Relaxed structures from a DFT study of these cases:
- C on N's site with added H near the interface of pseudomorphic Al0.25Ga0.75N on GaN(0001)
- C on N's site near the interface of pseudomorphic Al0.25Ga0.75N on GaN(0001)

They can include metastable forms and reference structures, such as a clean host or a free molecule. Learned potentials proposed many of the starting structures, and made any amorphous part.

A periodic cell (Al20CGa140HN159, charge +2), relaxed in r2SCAN:
321
Lattice="12.7344 0 0 0 11.0283 0 0 0 25.7721" pbc="T T T"
N 3.173 1.836 0.675
N 6.355 1.838 0.718
N 9.539 1.836 0.673
N 12.725 1.838 0.722
N 1.581 4.592 0.724
N 4.767 4.592 0.718
N 7.946 4.593 0.717
N 11.134 4.592 0.722
N 3.174 7.354 0.722
N 6.357 7.352 0.671
N 9.54 7.352 0.719
N 12.724 7.351 0.679
N 1.584 10.108 0.72
N 4.764 10.109 0.718
N 7.95 10.107 0.715
N 11.131 10.107 0.722
Ga 1.587 0.921 1.345
Ga 4.76 0.921 1.343
Ga 7.954 0.92 1.339
Ga 11.127 0.921 1.342
Ga 3.175 3.668 1.344
Ga 9.54 3.669 1.34
Ga 1.577 6.435 1.343
Ga 4.773 6.435 1.339
Ga 7.944 6.435 1.339
Ga 11.137 6.435 1.342
Ga 6.358 9.184 1.339
Ga 12.725 9.184 1.343
Ga 6.358 3.675 1.352
Ga 12.725 3.674 1.356
Ga 3.174 9.191 1.354
Ga 9.54 9.189 1.351
N 1.595 0.922 3.304
N 4.774 0.922 3.301
N 7.963 0.921 3.296
N 11.143 0.922 3.3
N 0.001 3.676 3.31
N 3.185 3.674 3.302
N 6.369 3.677 3.304
N 9.552 3.675 3.295
N 1.59 6.435 3.299
N 4.779 6.435 3.295
N 7.959 6.436 3.295
N 11.145 6.436 3.298
N 0.002 9.19 3.301
N 3.183 9.193 3.308
N 6.368 9.19 3.295
N 9.552 9.191 3.303
Ga 0.002 1.838 3.932
Ga 3.186 1.839 3.935
Ga 6.372 1.839 3.925
Ga 9.553 1.841 3.928
Ga 1.594 4.598 3.928
Ga 4.778 4.598 3.925
Ga 7.964 4.598 3.924
Ga 11.142 4.598 3.927
Ga 0 7.353 3.931
Ga 3.185 7.351 3.923
Ga 6.371 7.353 3.927
Ga 9.553 7.353 3.928
Ga 1.592 10.112 3.931
Ga 4.78 10.11 3.925
Ga 7.962 10.111 3.924
Ga 11.144 10.111 3.926
N 0.015 1.84 5.9
N 3.196 1.842 5.903
N 6.383 1.841 5.886
N 9.566 1.844 5.886
N 1.604 4.601 5.89
N 4.788 4.601 5.886
N 7.976 4.6 5.883
N 11.153 4.601 5.887
N 0.01 7.355 5.89
N 3.194 7.354 5.882
N 6.382 7.355 5.883
N 9.564 7.356 5.887
N 1.602 10.116 5.899
N 4.79 10.112 5.886
N 7.974 10.112 5.883
N 11.153 10.113 5.886
Ga 1.605 0.923 6.519
Ga 4.797 0.92 6.505
Ga 7.979 0.92 6.507
Ga 11.151 0.919 6.509
Ga 0.009 3.686 6.507
Ga 3.198 3.689 6.507
Ga 6.386 3.683 6.502
Ga 9.565 3.68 6.515
Ga 1.602 6.441 6.513
Ga 4.79 6.441 6.506
Ga 7.974 6.436 6.512
Ga 11.152 6.437 6.518
Ga 0.005 9.191 6.51
Ga 3.2 9.189 6.501
Ga 6.387 9.191 6.506
Ga 9.564 9.192 6.515
N 1.62 0.928 8.523
N 4.812 0.921 8.477
N 7.995 0.92 8.466
N 11.163 0.919 8.475
N 0.017 3.69 8.475
N 3.207 3.695 8.481
N 6.397 3.687 8.463
N 9.577 3.68 8.478
N 1.609 6.445 8.476
N 4.798 6.448 8.466
N 7.984 6.438 8.472
N 11.162 6.438 8.481
N 0.013 9.192 8.476
N 3.207 9.187 8.467
N 6.397 9.194 8.465
N 9.577 9.195 8.479
Ga 9.577 1.845 9.106
Ga 3.244 1.864 9.056
Ga 6.418 1.851 9.075
Ga 12.727 1.862 9.066
Ga 1.604 4.613 9.094
Ga 4.816 4.616 9.081
Ga 7.99 4.604 9.101
Ga 11.158 4.606 9.113
Ga 3.206 7.35 9.101
Ga 0.014 7.356 9.109
Ga 6.396 7.357 9.094
Ga 9.571 7.357 9.107
Ga 1.612 10.078 9.061
Ga 4.806 10.097 9.08
Ga 7.985 10.114 9.099
Ga 11.161 10.114 9.114
N 6.436 1.854 11.03
N 4.823 4.622 11.039
N 4.808 10.087 11.038
N 9.604 1.844 11.067
N 0.025 1.853 11.076
N 3.253 1.862 11.104
N 1.604 4.616 11.058
N 8 4.603 11.063
N 11.176 4.6 11.078
N 0.021 7.372 11.072
N 3.205 7.358 11.066
N 6.402 7.356 11.052
N 9.579 7.356 11.068
N 1.619 10.102 11.07
N 7.99 10.117 11.061
N 11.177 10.122 11.079
Ga 1.634 0.928 11.323
Ga 4.891 0.883 11.612
Ga 3.22 3.759 11.636
Ga 8.014 0.923 11.691
Ga 11.172 0.918 11.731
Ga 0.027 3.693 11.715
Ga 6.408 3.688 11.672
Ga 9.582 3.68 11.708
Ga 7.988 6.437 11.7
Ga 11.165 6.441 11.707
Ga 1.607 6.456 11.703
Ga 4.812 6.456 11.688
Ga 0.014 9.197 11.727
Ga 3.22 9.188 11.698
Ga 6.41 9.183 11.69
Ga 9.578 9.193 11.695
N 4.898 0.897 13.555
N 3.238 3.72 13.596
N 6.394 3.684 13.628
N 3.197 9.199 13.645
N 9.581 9.194 13.646
N 8.053 0.935 13.652
N 11.191 0.946 13.695
N 9.581 3.641 13.671
N 0.042 3.659 13.669
N 1.574 6.463 13.67
N 4.83 6.477 13.655
N 7.95 6.451 13.663
N 11.194 6.453 13.668
N 0.043 9.189 13.69
N 6.399 9.152 13.651
Al 3.425 1.914 13.898
N 1.875 1.015 14.321
Ga 6.449 1.844 14.255
Al 9.591 1.841 14.281
Ga 1.615 4.613 14.267
Ga 4.824 4.636 14.25
Ga 7.987 4.6 14.281
Ga 11.162 4.599 14.297
Al 0.006 7.36 14.277
Ga 3.202 7.354 14.283
Al 6.396 7.36 14.261
Ga 9.566 7.353 14.287
Ga 4.807 10.089 14.257
Ga 7.984 10.109 14.277
Ga 11.16 10.112 14.312
Ga 0.026 1.863 14.414
Ga 1.637 10.063 14.407
C 2.767 1.512 15.734
H 2.414 2.549 15.789
N 9.489 1.83 16.169
N 6.285 1.861 16.204
N 1.52 4.59 16.241
N 4.794 4.589 16.219
N 7.899 4.564 16.236
N 12.681 7.324 16.166
N 3.166 7.361 16.242
N 6.364 7.354 16.155
N 9.527 7.378 16.242
N 4.704 10.05 16.209
N 7.96 10.089 16.232
N 12.627 1.862 16.34
N 11.148 4.562 16.25
N 1.545 9.959 16.333
N 11.071 10.08 16.261
Ga 4.669 0.876 16.734
Ga 7.905 0.912 16.847
Al 6.344 3.657 16.839
Ga 6.348 9.184 16.846
Ga 11.04 0.904 16.894
Ga 9.519 3.656 16.857
Al 12.683 3.665 16.897
Ga 7.937 6.424 16.854
Ga 11.105 6.413 16.865
Ga 1.53 6.482 16.863
Ga 4.796 6.483 16.855
Ga 12.647 9.122 16.9
Al 3.152 9.15 16.878
Al 9.511 9.178 16.854
Ga 1.406 0.773 16.956
Ga 3.166 4.041 16.983
N 4.657 0.944 18.709
N 6.329 3.668 18.722
N 9.507 9.181 18.74
N 7.935 0.933 18.795
N 11.049 0.922 18.837
N 3.145 3.643 18.813
N 9.514 3.627 18.808
N 12.698 3.673 18.77
N 1.525 6.446 18.812
N 4.78 6.441 18.802
N 7.891 6.444 18.803
N 11.138 6.439 18.815
N 12.68 9.131 18.842
N 3.151 9.171 18.755
N 6.326 9.151 18.794
N 1.558 0.912 18.855
Al 3.128 1.819 19.405
Ga 6.304 1.833 19.387
Al 9.494 1.831 19.428
Ga 4.784 4.594 19.449
Ga 7.921 4.584 19.418
Ga 11.1 4.586 19.439
Ga 3.156 7.346 19.438
Al 12.69 7.337 19.443
Al 6.34 7.353 19.418
Ga 9.514 7.352 19.426
Ga 4.729 10.108 19.4
Ga 7.925 10.101 19.418
Ga 11.085 10.092 19.446
Ga 12.667 1.837 19.452
Ga 1.519 4.599 19.463
Ga 1.554 10.067 19.451
N 3.15 1.836 21.285
N 9.51 1.833 21.308
N 6.322 1.868 21.343
N 6.337 7.349 21.299
N 12.706 7.339 21.319
N 12.696 1.871 21.392
N 1.53 4.571 21.391
N 4.779 4.571 21.378
N 7.892 4.569 21.367
N 11.142 4.569 21.384
N 3.157 7.381 21.38
N 9.52 7.383 21.375
N 1.593 10.078 21.39
N 4.711 10.095 21.353
N 7.96 10.085 21.367
N 11.076 10.082 21.389
Ga 1.566 0.916 21.986
Ga 4.734 0.92 21.98
Ga 7.924 0.917 21.977
Ga 11.095 0.915 21.995
Ga 3.155 3.659 21.992
Al 6.34 3.664 21.98
Ga 9.516 3.662 21.99
Al 12.698 3.67 22
Ga 1.558 6.436 22.003
Ga 4.758 6.436 21.993
Ga 7.922 6.431 21.983
Ga 11.116 6.43 21.995
Al 3.159 9.186 21.986
Ga 6.335 9.182 21.978
Al 9.516 9.183 21.989
Ga 12.7 9.173 21.998
N 1.607 0.936 23.935
N 4.717 0.936 23.929
N 7.967 0.937 23.929
N 11.084 0.935 23.942
N 3.163 3.631 23.936
N 9.528 3.633 23.938
N 6.346 3.669 23.866
N 12.713 3.673 23.882
N 1.538 6.45 23.946
N 4.791 6.448 23.938
N 7.902 6.449 23.933
N 11.156 6.45 23.942
N 6.343 9.148 23.928
N 12.713 9.146 23.945
N 3.166 9.187 23.872
N 9.527 9.186 23.875
Ga 6.345 1.838 24.541
Al 9.527 1.834 24.55
Ga 12.713 1.838 24.545
Ga 1.569 4.588 24.548
Ga 4.761 4.587 24.542
Ga 7.933 4.589 24.54
Ga 11.124 4.589 24.547
Ga 3.167 7.355 24.546
Al 6.349 7.35 24.548
Ga 9.529 7.353 24.543
Ga 1.577 10.104 24.542
Ga 4.752 10.105 24.541
Ga 7.94 10.105 24.538
Ga 11.116 10.103 24.545
Al 3.163 1.833 24.552
Al 12.714 7.349 24.557

A periodic cell (Al20CGa140HN159, charge +2), relaxed in r2SCAN:
321
Lattice="12.7344 0 0 0 11.0283 0 0 0 25.7721" pbc="T T T"
N 3.179 1.841 0.668
N 6.362 1.843 0.713
N 9.545 1.841 0.668
N 12.729 1.843 0.714
N 1.585 4.597 0.714
N 4.772 4.597 0.712
N 7.953 4.597 0.713
N 11.139 4.597 0.714
N 3.179 7.357 0.715
N 6.363 7.356 0.668
N 9.546 7.357 0.712
N 12.729 7.355 0.67
N 1.588 10.111 0.713
N 4.769 10.112 0.713
N 7.955 10.112 0.711
N 11.135 10.111 0.714
Ga 1.593 0.925 1.334
Ga 4.766 0.925 1.334
Ga 7.96 0.924 1.334
Ga 11.132 0.924 1.334
Ga 3.18 3.673 1.334
Ga 6.363 3.679 1.345
Ga 9.546 3.672 1.334
Ga 12.73 3.679 1.345
Ga 1.582 6.439 1.334
Ga 4.777 6.439 1.333
Ga 7.95 6.439 1.333
Ga 11.143 6.439 1.335
Ga 3.179 9.193 1.346
Ga 6.363 9.187 1.334
Ga 9.546 9.192 1.345
Ga 12.73 9.187 1.334
N 1.59 0.923 3.292
N 4.77 0.923 3.292
N 7.957 0.922 3.291
N 11.137 0.922 3.291
N 3.18 3.676 3.292
N 6.364 3.678 3.299
N 9.547 3.676 3.291
N 12.73 3.678 3.299
N 1.586 6.436 3.292
N 4.774 6.436 3.291
N 7.954 6.437 3.291
N 11.14 6.436 3.292
N 3.18 9.193 3.299
N 6.364 9.19 3.291
N 9.547 9.192 3.298
N 12.73 9.19 3.292
Ga 3.178 1.841 3.931
Ga 6.362 1.84 3.928
Ga 9.545 1.841 3.931
Ga 12.728 1.84 3.928
Ga 1.587 4.598 3.928
Ga 4.769 4.598 3.927
Ga 7.955 4.599 3.928
Ga 11.136 4.598 3.928
Ga 3.178 7.354 3.927
Ga 6.362 7.355 3.93
Ga 9.545 7.354 3.929
Ga 12.728 7.355 3.931
Ga 1.585 10.113 3.928
Ga 4.771 10.113 3.928
Ga 7.953 10.112 3.928
Ga 11.137 10.112 3.928
N 0 1.838 5.883
N 3.184 1.838 5.885
N 6.368 1.838 5.883
N 9.551 1.839 5.884
N 1.592 4.595 5.883
N 4.775 4.596 5.882
N 7.96 4.596 5.882
N 11.142 4.596 5.882
N -0.001 7.352 5.884
N 3.183 7.351 5.881
N 6.368 7.352 5.883
N 9.551 7.352 5.883
N 1.591 10.109 5.882
N 4.776 10.109 5.883
N 7.96 10.109 5.882
N 11.142 10.11 5.882
Ga 1.592 0.918 6.521
Ga 4.777 0.918 6.52
Ga 7.961 0.918 6.52
Ga 11.143 0.918 6.521
Ga 0 3.676 6.52
Ga 3.184 3.677 6.52
Ga 6.369 3.677 6.518
Ga 9.552 3.676 6.523
Ga 1.592 6.433 6.521
Ga 4.776 6.434 6.52
Ga 7.961 6.433 6.522
Ga 11.143 6.432 6.523
Ga 0 9.19 6.521
Ga 3.184 9.189 6.518
Ga 6.37 9.19 6.52
Ga 9.552 9.19 6.522
N 1.593 0.918 8.473
N 4.779 0.917 8.473
N 7.963 0.917 8.471
N 11.144 0.917 8.472
N 0.001 3.676 8.474
N 3.185 3.676 8.474
N 6.371 3.677 8.472
N 9.553 3.676 8.474
N 1.593 6.433 8.473
N 4.777 6.434 8.471
N 7.961 6.432 8.474
N 11.143 6.431 8.475
N -0.001 9.188 8.472
N 3.184 9.187 8.471
N 6.371 9.188 8.471
N 9.552 9.189 8.476
Ga 3.184 1.838 9.107
Ga 6.373 1.839 9.105
Ga 9.553 1.838 9.113
Ga 12.732 1.838 9.111
Ga 1.59 4.597 9.111
Ga 4.777 4.598 9.109
Ga 7.962 4.596 9.116
Ga 11.142 4.595 9.118
Ga 3.183 7.35 9.114
Ga -0.001 7.352 9.114
Ga 6.368 7.351 9.112
Ga 9.551 7.35 9.117
Ga 1.589 10.106 9.108
Ga 4.777 10.104 9.105
Ga 7.959 10.109 9.114
Ga 11.143 10.109 9.116
N 0.001 1.835 11.063
N 3.191 1.833 11.062
N 6.381 1.838 11.056
N 9.557 1.837 11.062
N 1.595 4.595 11.063
N 4.783 4.598 11.06
N 7.967 4.594 11.068
N 11.147 4.593 11.07
N 0.002 7.349 11.063
N 3.187 7.346 11.067
N 6.372 7.348 11.061
N 9.555 7.347 11.068
N 1.591 10.101 11.059
N 4.782 10.097 11.056
N 7.961 10.108 11.066
N 11.148 10.108 11.068
Ga 1.589 0.909 11.688
Ga 4.797 0.907 11.67
Ga 7.97 0.917 11.708
Ga 11.145 0.917 11.711
Ga 0.006 3.672 11.704
Ga 3.19 3.682 11.688
Ga 6.373 3.676 11.697
Ga 9.557 3.672 11.713
Ga 1.593 6.432 11.711
Ga 4.782 6.434 11.711
Ga 7.963 6.431 11.712
Ga 11.147 6.43 11.713
Ga 0.001 9.184 11.712
Ga 3.185 9.186 11.697
Ga 6.374 9.183 11.707
Ga 9.555 9.187 11.7
N 1.63 0.924 13.641
N 4.791 0.91 13.623
N 3.198 3.639 13.643
N 6.371 3.677 13.643
N 3.184 9.189 13.643
N 9.552 9.187 13.644
N 8 0.935 13.663
N 11.117 0.933 13.668
N 9.557 3.639 13.668
N 0.012 3.669 13.653
N 1.564 6.448 13.668
N 7.931 6.448 13.668
N 11.175 6.445 13.668
N 4.809 6.451 13.667
N 6.373 9.149 13.662
N 0 9.151 13.668
Al 3.237 1.805 14.137
Ga 0.004 1.826 14.291
Ga 6.383 1.84 14.278
Al 9.556 1.837 14.275
Ga 1.603 4.597 14.292
Ga 4.779 4.597 14.292
Ga 7.965 4.595 14.288
Ga 11.149 4.59 14.292
Ga 9.553 7.349 14.289
Al 12.733 7.348 14.276
Ga 3.185 7.351 14.289
Al 6.371 7.351 14.274
Ga 1.59 10.105 14.292
Ga 4.781 10.095 14.279
Ga 7.961 10.108 14.286
Ga 11.142 10.105 14.29
H 2.268 2.369 15.652
N 9.539 1.84 16.167
C 3.098 1.889 16.179
N 6.357 1.882 16.233
N 4.826 4.618 16.248
N 7.931 4.581 16.243
N 11.176 4.571 16.246
N 12.721 7.345 16.168
N 3.182 7.392 16.244
N 6.372 7.369 16.167
N 9.548 7.388 16.243
N 1.594 10.056 16.248
N 4.734 10.098 16.234
N 7.983 10.098 16.24
N 11.1 10.09 16.244
N 12.721 1.859 16.255
N 1.567 4.592 16.255
Ga 4.754 0.933 16.817
Ga 7.954 0.927 16.848
Al 6.369 3.688 16.845
Ga 9.55 3.669 16.85
Ga 7.95 6.441 16.85
Al 3.172 9.189 16.846
Ga 6.362 9.195 16.848
Al 9.54 9.19 16.845
Ga 1.549 0.85 16.922
Ga 11.117 0.921 16.851
Al 0.003 3.672 16.854
Ga 3.224 3.745 16.923
Ga 1.577 6.448 16.852
Ga 11.141 6.43 16.851
Ga 4.79 6.464 16.854
Ga 12.709 9.165 16.854
N 6.358 3.685 18.737
N 12.73 3.678 18.747
N 3.171 9.197 18.739
N 9.538 9.194 18.737
N 7.976 0.945 18.803
N 11.093 0.941 18.809
N 4.719 0.952 18.781
N 9.543 3.642 18.806
N 1.549 6.462 18.811
N 4.804 6.466 18.811
N 7.917 6.458 18.806
N 11.165 6.453 18.808
N 6.355 9.164 18.804
N 12.718 9.152 18.812
N 1.594 0.925 18.86
N 3.181 3.671 18.86
Al 3.164 1.849 19.409
Al 9.535 1.843 19.41
Ga 12.709 1.85 19.428
Ga 6.349 1.852 19.403
Ga 1.569 4.609 19.429
Ga 4.787 4.613 19.434
Ga 7.947 4.598 19.41
Ga 11.138 4.595 19.413
Ga 3.176 7.365 19.414
Al 6.361 7.365 19.411
Ga 9.542 7.363 19.41
Al 12.721 7.354 19.414
Ga 1.581 10.091 19.434
Ga 4.755 10.119 19.403
Ga 7.954 10.114 19.41
Ga 11.123 10.109 19.413
N 3.174 1.843 21.302
N 9.54 1.842 21.301
N 6.36 7.36 21.302
N 12.725 7.355 21.305
N 6.355 1.881 21.364
N 12.721 1.881 21.383
N 1.547 4.584 21.384
N 4.806 4.586 21.386
N 7.919 4.581 21.369
N 11.166 4.58 21.372
N 3.176 7.395 21.374
N 9.543 7.394 21.37
N 1.614 10.089 21.386
N 4.732 10.099 21.364
N 7.983 10.096 21.368
N 11.1 10.094 21.372
Ga 1.588 0.926 21.973
Ga 4.759 0.929 21.971
Ga 7.953 0.928 21.968
Ga 11.122 0.925 21.975
Ga 3.176 3.675 21.972
Al 6.362 3.68 21.975
Ga 9.541 3.673 21.971
Al 12.722 3.682 21.98
Ga 1.577 6.445 21.977
Ga 4.776 6.447 21.977
Ga 7.944 6.442 21.971
Ga 11.138 6.44 21.973
Al 3.177 9.194 21.976
Ga 6.358 9.191 21.969
Al 9.54 9.194 21.972
Ga 12.72 9.184 21.978
N 1.617 0.943 23.932
N 4.732 0.944 23.931
N 7.984 0.944 23.928
N 11.098 0.943 23.934
N 3.176 3.641 23.932
N 9.542 3.641 23.931
N 6.361 3.679 23.87
N 12.725 3.681 23.874
N 1.55 6.459 23.935
N 4.802 6.459 23.935
N 7.916 6.457 23.93
N 11.168 6.457 23.932
N 3.177 9.195 23.871
N 6.358 9.156 23.929
N 9.541 9.194 23.867
N 12.724 9.154 23.935
Al 3.175 1.843 24.538
Ga 6.358 1.846 24.529
Al 9.54 1.843 24.537
Ga 12.725 1.846 24.529
Ga 1.58 4.598 24.529
Ga 4.771 4.598 24.528
Ga 7.947 4.598 24.528
Ga 11.136 4.598 24.53
Ga 3.176 7.361 24.531
Al 6.36 7.358 24.538
Ga 9.541 7.361 24.528
Al 12.725 7.356 24.54
Ga 1.587 10.112 24.529
Ga 4.764 10.113 24.529
Ga 7.953 10.112 24.527
Ga 11.128 10.111 24.53

A periodic cell (Al20CGa140HN159, charge +3, net moment 1 μB), relaxed in r2SCAN:
321
Lattice="12.7344 0 0 0 11.0283 0 0 0 25.7721" pbc="T T T"
N 3.181 1.84 0.668
N 6.364 1.841 0.713
N 9.547 1.84 0.668
N 12.731 1.841 0.713
N 1.587 4.596 0.713
N 4.774 4.596 0.712
N 7.954 4.596 0.712
N 11.141 4.596 0.713
N 3.181 7.356 0.714
N 6.365 7.355 0.668
N 9.548 7.356 0.712
N 12.731 7.354 0.669
N 1.59 10.11 0.713
N 4.771 10.111 0.713
N 7.958 10.11 0.711
N 11.137 10.11 0.713
Ga 1.596 0.923 1.334
Ga 4.769 0.924 1.334
Ga 7.963 0.923 1.333
Ga 11.135 0.923 1.333
Ga 3.183 3.672 1.333
Ga 6.366 3.678 1.344
Ga 9.549 3.671 1.333
Ga 12.733 3.677 1.345
Ga 1.585 6.437 1.334
Ga 4.78 6.438 1.333
Ga 7.953 6.438 1.333
Ga 11.146 6.438 1.334
Ga 3.183 9.192 1.345
Ga 6.366 9.186 1.333
Ga 9.549 9.191 1.344
Ga 12.733 9.185 1.333
N 1.59 0.922 3.291
N 4.77 0.922 3.292
N 7.957 0.922 3.291
N 11.137 0.922 3.291
N 3.18 3.676 3.291
N 6.364 3.678 3.298
N 9.547 3.676 3.29
N 12.731 3.678 3.298
N 1.586 6.436 3.291
N 4.774 6.436 3.291
N 7.954 6.436 3.29
N 11.14 6.436 3.291
N 3.18 9.193 3.299
N 6.364 9.19 3.291
N 9.547 9.192 3.297
N 12.73 9.19 3.291
Ga 3.178 1.84 3.932
Ga 6.362 1.839 3.928
Ga 9.545 1.841 3.931
Ga 12.728 1.839 3.928
Ga 1.587 4.598 3.928
Ga 4.769 4.598 3.928
Ga 7.955 4.598 3.928
Ga 11.135 4.598 3.928
Ga 3.178 7.353 3.927
Ga 6.362 7.354 3.931
Ga 9.545 7.353 3.929
Ga 12.728 7.354 3.931
Ga 1.585 10.112 3.928
Ga 4.771 10.112 3.928
Ga 7.953 10.112 3.928
Ga 11.137 10.112 3.928
N -0.001 1.839 5.883
N 3.183 1.839 5.885
N 6.367 1.839 5.883
N 9.551 1.84 5.883
N 1.591 4.596 5.883
N 4.774 4.596 5.882
N 7.96 4.597 5.882
N 11.141 4.596 5.882
N -0.001 7.353 5.884
N 3.183 7.352 5.881
N 6.367 7.353 5.883
N 9.55 7.353 5.882
N 1.59 10.11 5.882
N 4.775 10.11 5.883
N 7.959 10.11 5.881
N 11.142 10.11 5.882
Ga 1.592 0.919 6.521
Ga 4.777 0.919 6.521
Ga 7.961 0.919 6.52
Ga 11.144 0.919 6.522
Ga 0 3.677 6.521
Ga 3.184 3.677 6.521
Ga 6.37 3.678 6.519
Ga 9.552 3.677 6.523
Ga 1.593 6.434 6.522
Ga 4.776 6.434 6.521
Ga 7.961 6.433 6.523
Ga 11.143 6.433 6.524
Ga 0 9.19 6.521
Ga 3.184 9.19 6.519
Ga 6.37 9.19 6.52
Ga 9.552 9.19 6.523
N 1.59 0.919 8.474
N 4.776 0.919 8.474
N 7.961 0.919 8.471
N 11.142 0.919 8.472
N 3.183 3.678 8.475
N 6.369 3.679 8.472
N 9.551 3.677 8.474
N 12.733 3.677 8.474
N 1.59 6.434 8.473
N 4.775 6.435 8.471
N 7.959 6.434 8.473
N 11.141 6.433 8.474
N 3.182 9.189 8.471
N 6.369 9.19 8.471
N 9.55 9.19 8.475
N 12.731 9.19 8.472
Ga 3.181 1.839 9.108
Ga 6.37 1.84 9.107
Ga 9.55 1.839 9.114
Ga 12.729 1.839 9.112
Ga 1.587 4.598 9.112
Ga 4.775 4.599 9.11
Ga 7.96 4.598 9.117
Ga 11.139 4.597 9.119
Ga 3.18 7.351 9.115
Ga 6.366 7.352 9.113
Ga 9.548 7.352 9.118
Ga 12.73 7.353 9.115
Ga 1.587 10.107 9.109
Ga 4.774 10.105 9.106
Ga 7.956 10.11 9.115
Ga 11.14 10.111 9.117
N 3.188 1.835 11.064
N 6.379 1.84 11.057
N 9.555 1.838 11.062
N 12.733 1.837 11.063
N 1.593 4.597 11.064
N 4.78 4.6 11.061
N 7.965 4.596 11.068
N 11.144 4.595 11.07
N 3.184 7.348 11.067
N 9.552 7.349 11.068
N 0 7.351 11.063
N 6.37 7.35 11.061
N 1.589 10.103 11.06
N 4.78 10.099 11.057
N 7.958 10.111 11.066
N 11.145 10.11 11.068
Ga 1.585 0.91 11.687
Ga 4.795 0.908 11.671
Ga 7.968 0.919 11.709
Ga 11.142 0.918 11.712
Ga 0.003 3.674 11.705
Ga 3.188 3.685 11.688
Ga 6.372 3.679 11.699
Ga 9.555 3.674 11.714
Ga 1.591 6.435 11.712
Ga 4.78 6.436 11.712
Ga 7.961 6.433 11.713
Ga 11.145 6.432 11.714
Ga 3.183 9.187 11.698
Ga 6.373 9.184 11.708
Ga 9.553 9.188 11.701
Ga 12.733 9.185 11.712
N 1.627 0.925 13.642
N 4.787 0.913 13.627
N 3.196 3.641 13.645
N 6.369 3.678 13.644
N 3.182 9.19 13.643
N 9.55 9.188 13.644
N 7.997 0.936 13.664
N 11.114 0.934 13.668
N 9.555 3.64 13.668
N 0.01 3.67 13.653
N 7.929 6.45 13.668
N 11.173 6.447 13.668
N 1.562 6.45 13.668
N 4.807 6.452 13.667
N 6.371 9.151 13.663
N 12.732 9.152 13.667
Al 3.231 1.807 14.128
Ga -0.001 1.828 14.29
Ga 6.381 1.842 14.279
Al 9.553 1.839 14.275
Ga 1.599 4.6 14.292
Ga 4.778 4.599 14.292
Ga 7.963 4.597 14.289
Ga 11.146 4.592 14.292
Al 12.73 7.349 14.275
Ga 3.183 7.352 14.29
Al 6.37 7.352 14.275
Ga 9.55 7.351 14.29
Ga 1.587 10.104 14.291
Ga 4.779 10.095 14.28
Ga 7.959 10.109 14.287
Ga 11.139 10.106 14.29
H 2.26 2.363 15.659
N 9.538 1.84 16.168
C 3.097 1.891 16.184
N 6.356 1.882 16.234
N 4.827 4.619 16.248
N 7.931 4.581 16.243
N 11.175 4.571 16.246
N 12.721 7.344 16.167
N 3.181 7.392 16.244
N 6.372 7.369 16.167
N 9.548 7.388 16.243
N 1.594 10.055 16.248
N 4.733 10.098 16.234
N 7.983 10.099 16.24
N 11.099 10.09 16.244
N 12.722 1.859 16.254
N 1.567 4.593 16.255
Ga 4.756 0.929 16.82
Ga 7.954 0.927 16.849
Al 6.37 3.689 16.845
Ga 7.95 6.441 16.85
Al 3.173 9.188 16.846
Ga 6.363 9.195 16.849
Al 9.539 9.19 16.845
Ga 1.541 0.843 16.921
Ga 11.115 0.92 16.851
Al 0.003 3.674 16.854
Ga 9.55 3.67 16.85
Ga 3.225 3.752 16.921
Ga 1.577 6.45 16.852
Ga 11.14 6.429 16.851
Ga 4.79 6.466 16.854
Ga 12.707 9.163 16.854
N 6.359 3.684 18.738
N 12.731 3.677 18.747
N 3.172 9.196 18.739
N 9.54 9.194 18.737
N 7.977 0.944 18.803
N 11.095 0.94 18.808
N 4.721 0.951 18.782
N 9.544 3.641 18.806
N 1.551 6.461 18.81
N 4.805 6.465 18.811
N 7.918 6.457 18.806
N 11.166 6.452 18.807
N 6.356 9.163 18.804
N 12.72 9.151 18.811
N 1.597 0.925 18.857
N 3.183 3.67 18.858
Al 3.167 1.849 19.409
Al 9.536 1.843 19.41
Ga 6.352 1.852 19.404
Ga 12.709 1.85 19.427
Ga 1.57 4.608 19.428
Ga 4.79 4.612 19.434
Ga 7.949 4.598 19.41
Ga 11.138 4.595 19.413
Ga 3.178 7.363 19.414
Al 6.363 7.364 19.411
Ga 9.542 7.362 19.41
Al 12.721 7.353 19.414
Ga 1.583 10.089 19.434
Ga 4.758 10.116 19.404
Ga 7.955 10.113 19.41
Ga 11.124 10.108 19.413
N 3.176 1.842 21.302
N 9.542 1.841 21.301
N 6.362 7.359 21.302
N 12.727 7.354 21.305
N 6.357 1.879 21.364
N 12.724 1.879 21.382
N 1.55 4.582 21.383
N 4.807 4.585 21.386
N 7.921 4.58 21.369
N 11.168 4.579 21.372
N 3.179 7.393 21.373
N 9.545 7.393 21.37
N 1.616 10.088 21.386
N 4.735 10.098 21.365
N 7.985 10.095 21.368
N 11.102 10.093 21.372
Ga 1.591 0.925 21.972
Ga 4.762 0.927 21.971
Ga 7.955 0.926 21.968
Ga 11.124 0.923 21.974
Ga 3.179 3.674 21.972
Al 6.365 3.679 21.974
Ga 9.544 3.672 21.97
Al 12.725 3.681 21.979
Ga 1.58 6.444 21.977
Ga 4.779 6.445 21.977
Ga 7.947 6.44 21.97
Ga 11.14 6.438 21.971
Al 3.18 9.192 21.975
Ga 6.361 9.19 21.968
Al 9.542 9.192 21.971
Ga 12.723 9.183 21.977
N 1.619 0.942 23.932
N 4.735 0.942 23.93
N 7.986 0.942 23.928
N 11.101 0.941 23.933
N 3.178 3.64 23.932
N 9.544 3.639 23.93
N 6.362 3.678 23.87
N 12.727 3.679 23.873
N 1.552 6.457 23.935
N 4.804 6.457 23.935
N 7.918 6.456 23.93
N 11.17 6.455 23.931
N 3.179 9.194 23.871
N 6.36 9.155 23.929
N 9.544 9.193 23.867
N 12.727 9.153 23.935
Al 3.177 1.841 24.537
Ga 6.36 1.844 24.528
Al 9.542 1.841 24.536
Ga 12.726 1.844 24.528
Ga 1.582 4.596 24.528
Ga 4.773 4.596 24.526
Ga 7.949 4.597 24.527
Ga 11.137 4.596 24.528
Ga 3.178 7.359 24.53
Al 6.362 7.356 24.536
Ga 9.543 7.359 24.526
Al 12.726 7.354 24.538
Ga 1.589 10.11 24.527
Ga 4.766 10.111 24.528
Ga 7.955 10.111 24.525
Ga 11.13 10.11 24.528
